Q: What does DFT (r2SCAN) give for an O vacancy holding one H in amorphous In-Sn oxide (In:Sn = 9:1) (remark: a learned potential made the glass; not checked against measurements; leaves out levels buried in the valence band; some of its traps are shallow in r2SCAN, and may ionise in a larger cell)?
A: The std. dev. over sites of the occupied defect KS level, charge -1 is 0.22 eV.

Task: estimate the DFT (r2SCAN) result for H_i in a-In-Ta-O (In:Ta = 5:1) (remark: a learned potential made the glass; not checked against measurements; leaves out levels buried in the valence band; some of its traps are shallow in r2SCAN, and may ionise in a larger cell).
Answer: site-to-site scatter (1σ) of the occupied KS defect level, charge state -1, hydroxyl and two trapped electrons 0.20 eV